Simulation summary

PBEsol predicts that the (311) face of cubic RhIn₂ (No. 225) (11.4 Å film) has a workfunction of 4.17 eV.

PBEsol predicts that the (11-20) surface of Cr2WMoN4 (P-6m2) (7.0 Å film) (remark: doubtful) has a workfunction of 4.32 eV.

r2SCAN predicts that the (010) face of orthorhombic Y₆Rh₅Pd (No. 65) (7.2 Å film) has a workfunction of 3.57 eV.

BEEF-vdW predicts that the (100) surface of Sc4SiSe3 (I4/mmm) (13.5 Å film) has a workfunction of 3.54 eV.